Simulation summary

Within RPBE//rev-vdW-DF2, transfer of H from adsorbed Rh(Me-amd)(CO)2 to the surface, giving Rh(CH3NC(CH3)NCH2)(CO)2* and H*, on Rh(111) carrying 10.2 Si per nm² (1.57 nm² cell, Me-amd: N,N'-dimethylacetamidinate) (remark: it binds differently on the clean surface) is found to have a transition-state energy relative to that on the clean surface, both referenced to the gas phase of 0.34 eV.
Within optB88-vdW//rev-vdW-DF2, the elementary step AlH(CH3)2* → Al(CH3)2* + H* on RhAl(110) (Al/Rh termination, Rh precoverage 15.8 nm⁻²) (slab cell with a surface area of 1.01 nm²) (remark: the same calculation in rev-vdW-DF2 missed its lab check on clean surfaces' barriers; the clean surface was searched harder than the layer; the clean surface's value is doubtful; the top lies below the separated reactants or products) is found to have a transition-state energy relative to that on the clean surface, both referenced to the gas phase of -0.79 eV.
the reaction SiH3CH3* → CH3* + SiH3* on Ni-terminated δ-Ni2Si(100) (axes b < a < c) precovered with 5.7 Cl per nm² (1.05 nm² cell) was studied in RPBE//rev-vdW-DF2 (remark: the layer rearranges into a higher form than its reference, and a lower one may exist; the barrier may be too low, as DFT didn't follow the whole path; the clean surface's value is doubtful), where its transition-state energy relative to that on the clean surface, both referenced to the gas phase equals 0.88 eV.
Ir(acac)3* → Ir(acac)2* + acac* on Si-precovered Ir(111) (7.4 Si/nm²) (1.61 nm² cell, acac: acetylacetonate) was studied in rev-vdW-DF2 (remark: this method missed its lab check on clean surfaces' barriers; the clean surface was searched harder than the layer; DFT didn't follow the whole path; the clean surface's value is doubtful), where its transition-state energy relative to that on the clean surface, both referenced to the gas phase equals 0.09 eV.
the reaction MoO2(acac)2* → MoO2(CH3C(O)CHC(CH2)O)(acac)* + H* on Mo(321) precovered with 5.4 Si per nm² (1.67 nm² cell, acac: acetylacetonate) was studied in rev-vdW-DF2 (remark: this method missed its lab check on clean surfaces' barriers; the clean surface was searched harder than the layer; it binds differently on the clean surface), where its transition-state energy relative to that on the clean surface, both referenced to the gas phase equals 3.23 eV.
Within r2SCAN+rVV10//rev-vdW-DF2, the reaction N2H4* → 2 NH2* on Ru(10-15) precovered with 1.2 dmpd per nm² (1.69 nm² cell, dmpd: 2,4-dimethylpentadienyl) (remark: the same calculation in rev-vdW-DF2 missed its lab check on clean surfaces' barriers; the clean surface's cell may differ in width) is found to have a transition-state energy relative to that on the clean surface, both referenced to the gas phase of 0.57 eV.
Al(N(CH3)2)3* -> Al(N(CH3)2)2* + N(CH3)2* on Al/Ni-terminated NiAl(110) with 8.5×10¹⁴ CO cm⁻² preadsorbed (slab cell with a surface area of 1.64 nm²) was studied in RPBE//rev-vdW-DF2 (remark: the surface itself rearranges; it binds differently on the clean surface), where its transition-state energy relative to that on the clean surface, both referenced to the gas phase equals 2.79 eV.
CO2* scission to CO* + O* on Al-terminated RuAl (100) precovered by 11.2 CO nm⁻² (slab cell with a surface area of 1.07 nm²) was studied in rev-vdW-DF2 (remark: this method missed its lab check on clean surfaces' barriers; the layer rearranges into a higher form than its reference, and a lower one may exist; it binds differently on the clean surface), where its transition-state energy relative to that on the clean surface, both referenced to the gas phase equals 1.55 eV.
the reaction Co(tmeda)Cl2* → Co(CH3N(CH3)CH2CHN(CH3)CH3)Cl2* + H* on Si-terminated CoSi2(111) precovered with 8.1 H per nm² (1.49 nm² cell, tmeda: tetramethylethylenediamine) was studied in optB88-vdW//rev-vdW-DF2 (remark: the same calculation in rev-vdW-DF2 missed its lab check on clean surfaces' barriers; the layer has a lower arrangement that the search missed; the barrier may be too low, as DFT didn't follow the whole path; the clean surface was searched harder than the layer; the clean surface's value is doubtful), where its transition-state energy relative to that on the clean surface, both referenced to the gas phase equals 0.72 eV.
Within RPBE//rev-vdW-DF2, the reaction Sc(Me-amd)3* → Sc(CH3NC(CH3)NCH2)(Me-amd)2* + H* on Al/Sc-terminated Al3Sc(111) precovered with 6.9 H per nm² (2.03 nm² cell, Me-amd: N,N'-dimethylacetamidinate) (remark: the layer rearranges into a higher form than its reference, and a lower one may exist; the search may have missed a lower arrangement of the layer; it binds differently on the clean surface) is found to have a transition-state energy relative to that on the clean surface, both referenced to the gas phase of 0.96 eV.
the reaction TaBr5* → TaBr4* + Br* on Si-terminated TaSi2(10-12) precovered with 6.5 CH3 per nm² (slab cell with a surface area of 1.53 nm²) was studied in optB88-vdW//rev-vdW-DF2 (remark: the same calculation in rev-vdW-DF2 missed its lab check on clean surfaces' barriers; the saddle has no imaginary mode on a rigid slab; the surface itself rearranges; the layer rearranges into a higher form than its reference, and a lower one may exist; getting through the layer probably has a higher barrier; it binds differently on the clean surface), where its transition-state energy relative to that on the clean surface, both referenced to the gas phase equals 1.53 eV.
Within optB88-vdW//rev-vdW-DF2, the reaction HF* → F* + H* on Si-terminated MnP-type RhSi(011) (axes b < a < c) precovered with 10.1 F per nm² (1.58 nm² cell) (remark: the same calculation in rev-vdW-DF2 missed its lab check on clean surfaces' barriers; the layer has a lower arrangement that the search missed; the surface itself rearranges; counts from the reactant's rearranged layer; the top may be too high, as its layer is in a higher form than the reactant's; may include a further rebuilding of the surface) is found to have a transition-state energy relative to that on the clean surface, both referenced to the gas phase of 0.24 eV.
Within r2SCAN+rVV10//rev-vdW-DF2, the dissociation of adsorbed SiH2Cl2 into adsorbed SiHCl2 and H on the I-covered, Si-terminated Mo3Si(110) surface (5.9 I nm⁻²) (slab cell with a surface area of 1.35 nm²) (remark: the same calculation in rev-vdW-DF2 missed its lab check on clean surfaces' barriers; it binds differently on the clean surface) is found to have a transition-state energy relative to that on the clean surface, both referenced to the gas phase of 2.34 eV.
Within rev-vdW-DF2, the elementary step CoH(PF3)4* → Co(PF3)4* + H* on CoSi(100) (Co/Si termination, Si precoverage 14.1 nm⁻²) (slab cell with a surface area of 1.56 nm²) (remark: this method missed its lab check on clean surfaces' barriers; the surface itself rearranges; the clean surface's value is doubtful) is found to have a transition-state energy relative to that on the clean surface, both referenced to the gas phase of 0.01 eV.
bond scission in SiH3CH3* to give CH3* and SiH3* on Si-terminated NbSi2(10-12) with a pre-existing I adlayer of 5.2 atoms per nm² (slab cell with a surface area of 1.53 nm²) was studied in r2SCAN+rVV10//rev-vdW-DF2 (remark: the same calculation in rev-vdW-DF2 missed its lab check on clean surfaces' barriers; the surface itself rearranges; the layer rearranges into a higher form than its reference, and a lower one may exist; a lower path, on which other bonds change too, may exist; the clean surface was searched harder than the layer; it binds differently on the clean surface), where its transition-state energy relative to that on the clean surface, both referenced to the gas phase equals 1.15 eV.
the reaction Cu(P(CH3)3)(acac)* → Cu(CH3C(O)CHC(CH2)O)(P(CH3)3)* + H* on Al-terminated θ-CuAl2(001) precovered with 1.6 acac per nm² (1.83 nm² cell, acac: acetylacetonate) was studied in optB88-vdW//rev-vdW-DF2 (remark: the same calculation in rev-vdW-DF2 missed its lab check on clean surfaces' barriers; the surface itself rearranges), where its transition-state energy relative to that on the clean surface, both referenced to the gas phase equals -0.22 eV.
Within RPBE//rev-vdW-DF2, the reaction Ni(CH2CHCH2)(Cp)* → Ni(CH2CHCH2)* + (Cp)* on Si-terminated NiSi2(111) precovered with 2.6 N(CH3)2 per nm² (slab cell with a surface area of 1.15 nm²) (remark: the clean surface's value is doubtful; it binds differently on the clean surface) is found to have a transition-state energy relative to that on the clean surface, both referenced to the gas phase of 1.30 eV.
Within rev-vdW-DF2, the reaction Ni(CH2CHCH2)(Cp)* → Ni(cyclo[CCHCHCHCH])(CH2CHCH2)* + H* on Ni/Si-terminated NiSi(111) precovered with 5.2 Cl per nm² (slab cell with a surface area of 1.16 nm²) (remark: this method missed its lab check on clean surfaces' barriers; the layer rearranges into a higher form than its reference, and a lower one may exist; the search may have missed a lower arrangement of the layer; it binds differently on the clean surface) is found to have a transition-state energy relative to that on the clean surface, both referenced to the gas phase of 1.25 eV.
the surface reaction Pt(CH3)2(CO)2* → Pt(CH2)(CH3)(CO)2* + H* over PtSi(011), Si-terminated, axes b < a < c, with a preadsorbed Si density of 15.8 per nm² (slab cell with a surface area of 1.58 nm²) was studied in RPBE//rev-vdW-DF2 (remark: the surface itself rearranges; the search may have missed a lower arrangement of the layer; a lower path, on which other bonds change too, may exist; it binds differently on the clean surface), where its transition-state energy relative to that on the clean surface, both referenced to the gas phase equals 0.96 eV.
Within rev-vdW-DF2, the reaction Ti(N(CH3)2)3(Cp)* → Ti(N(CH3)2)3* + (Cp)* on Si-terminated C54-TiSi2(111) precovered with 3.3 N(CH3)2 per nm² (slab cell with a surface area of 1.82 nm²) (remark: this method missed its lab check on clean surfaces' barriers; it binds differently on the clean surface) is found to have a transition-state energy relative to that on the clean surface, both referenced to the gas phase of 1.78 eV.